First-principles data

Q: What does LAK give for monoclinic Pb2ZrSnO6 (#8) (+2.4% isotropic strain within the (001) plane) (remark: doubtful)?
A: The hole effective mass (harmonic mean over directions) is 1.317 m0.

Q: What does WC give for trigonal MgCdZnO3 (#156) (under uniaxial strain of -0.75% in the [1-100] direction)?
A: The hole effective mass (harmonic mean over directions) is 1.084 m0.

Task: estimate the DFT (PBE) result for ScAlN2 (Cm) (on the lattice of GaAlN2).
Answer: hole effective mass (harmonic mean over directions) 3.006 m0

Task: estimate the r2SCAN+D3(BJ) result for CuAu-ordered GaAs0.5P0.5 (-4.5% (001) biaxial strain, out-of-plane dimension fixed).
Answer: hole effective mass (harmonic mean over directions) 0.202 m0, energy difference ΔE with respect to the unstrained lattice 58.92 meV per atom and avg. in-plane stress (+ = tension) -10.83 GPa

Task: estimate the DFT (LDA) result for rhombohedral ordered In0.4Al0.6As (#160) (+1% isotropic strain within the (0001) plane).
Answer: hole effective mass (harmonic mean over directions) 0.124 m0, energy difference ΔE with respect to the unstrained lattice 2.037 meV per atom and avg. in-plane stress (+ = tension) 1.400 GPa

Task: estimate the DFT (PBE) result for monoclinic ordered CdS0.125Se0.875 (#6) (sheared by +2.25% between the [100] and [001] axes).
Answer: hole effective mass (harmonic mean over directions) 0.222 m0

Q: What does DFT (r2SCAN) give for trigonal MgCdZnTe3 (#156)?
A: The hole effective mass (harmonic mean over directions) is 0.286 m0, the Hill shear modulus is 16.20 GPa, the isotropic Young's modulus in the Voigt–Reuss–Hill (VRH) scheme is 43.00 GPa, the elastic stiffness constant C11 is 65.86 GPa and the elastic stiffness constant C12 is 29.37 GPa.

Q: What does DFT (r2SCAN) give for tetragonal KAlTi2O6 (#123) (remark: doubtful)?
A: The hole effective mass (harmonic mean over directions) is 1.605 m0.

Q: What does DFT (PBE) give for m-hafnium dioxide (+1% isotropic strain within the (010) plane) (remark: doubtful)?
A: The hole effective mass (harmonic mean over directions) is 2.317 m0.

Q: What does DFT (r2SCAN) give for rhombohedral ordered Sn0.75Si0.25O2 (#148) (under uniaxial strain of +2% in the [11-20] direction) (remark: doubtful)?
A: The hole effective mass (harmonic mean over directions) is 1.962 m0.

Task: estimate the PBE+D3 result for BrF3 (Cmc21).
Answer: hole effective mass (harmonic mean over directions) 2.090 m0

Task: estimate the DFT (LDA) result for a sheet of Hf2ZrS2Se4 (in-plane uniaxial ε = +2.25%, ⊥ shortest lattice translation, other dimensions kept constant).
Answer: hole effective mass (harmonic mean over directions) 0.195 m0

Task: estimate the DFT (PBEsol) result for monoclinic Sn2GeSiO8 (#10).
Answer: hole effective mass (harmonic mean over directions) 1.369 m0, Hill shear modulus 115.2 GPa, isotropic Young's modulus in the Voigt–Reuss–Hill (VRH) scheme 295.3 GPa, Voigt-Reuss-Hill Poisson ratio ν_VRH 0.281 and speed of sound (longitudinal, polycrystalline) 7.801 km/s

Q: What does DFT (PBE) give for monoclinic ordered Sc0.875In0.125N (#10) (under 12 GPa)?
A: The hole effective mass (harmonic mean over directions) is 0.423 m0.

Q: What does PBE+D4 give for rhombohedral ordered AlP0.5As0.5 (#160)?
A: The hole effective mass (harmonic mean over directions) is 0.289 m0 and the energy relative to the Cm phase is 1.24 meV per atom.

Q: What does PBE+D3(BJ) give for chalcopyrite silver aluminium telluride (+0.75% isotropic strain within the (001) plane)?
A: The hole effective mass (harmonic mean over directions) is 0.287 m0, the energy difference ΔE with respect to the unstrained lattice is 0.440 meV per atom and the avg. in-plane stress (+ = tension) is 0.309 GPa.

Task: estimate the revPBE result for orthorhombic In2Ga3P4As (#44) (-0.8% isotropic strain within the (010) plane).
Answer: hole effective mass (harmonic mean over directions) 0.162 m0

Q: What does DFT (PBEsol) give for trigonal Cs5RbBr6 (#164) (remark: doubtful)?
A: The hole effective mass (harmonic mean over directions) is 1.474 m0.

Task: estimate the DFT (LDA) result for ZrSiC2 (P63mc).
Answer: hole effective mass (harmonic mean over directions) 0.696 m0

Q: What does DFT (r2SCAN) give for trigonal GaAl5P6 (#156)?
A: The hole effective mass (harmonic mean over directions) is 0.358 m0.

Task: estimate the DFT (PBEsol) result for rhombohedral SrAl2SnO6 (#155) (remark: doubtful).
Answer: hole effective mass (harmonic mean over directions) 2.186 m0

Task: estimate the DFT (LDA) result for tetragonal K2CdF2Br2 (#123) (fixed K2CdF2I2 cell).
Answer: hole effective mass (harmonic mean over directions) 1.066 m0

Task: estimate the DFT (r2SCAN) result for tetragonal MgLaYO4 (#107) (fixed MgLaScO4 cell).
Answer: hole effective mass (harmonic mean over directions) 2.221 m0

Task: estimate the DFT (PBE) result for orthorhombic SnHfN2 (#46).
Answer: hole effective mass (harmonic mean over directions) 0.699 m0

Q: What does DFT (r2SCAN) give for monoclinic LaYNb2O8 (#5)?
A: The hole effective mass (harmonic mean over directions) is 1.867 m0.

Q: What does SCAN give for a sheet of ordered Zn0.5Hg0.5Br2 (in-plane strain: +1.2%, biaxial)?
A: The hole effective mass (harmonic mean over directions) is 0.814 m0, the energy difference ΔE with respect to the unstrained lattice is 1.360 meV per atom and the mean normal membrane stress (tension positive) is 0.553 N/m.

Q: What does DFT (PBEsol) give for triclinic SbAsTa2O8 (#1)?
A: The hole effective mass (harmonic mean over directions) is 1.110 m0.

Q: What does DFT (LDA) give for 1:2 ordered perovskite barium calcium tantalate?
A: The hole effective mass (harmonic mean over directions) is 1.323 m0.

Task: estimate the DFT (LDA) result for orthorhombic In2AlP2As (#44).
Answer: hole effective mass (harmonic mean over directions) 0.165 m0

Q: What does GFN1-xTB (tight binding) give for monoclinic GeSi2N4 (#6) (+1% isotropic strain within the (001) plane)?
A: The hole effective mass (harmonic mean over directions) is 2.001 m0, the energy difference ΔE with respect to the unstrained lattice is 2.182 meV per atom and the avg. in-plane stress (+ = tension) is 2.995 GPa.

Q: What does rSCAN give for tetragonal ScYN2 (#123)?
A: The hole effective mass (harmonic mean over directions) is 0.356 m0.

Task: estimate the DFT (LDA) result for Cs2Sn2Cl3Br3 (P-4m2).
Answer: hole effective mass (harmonic mean over directions) 0.053 m0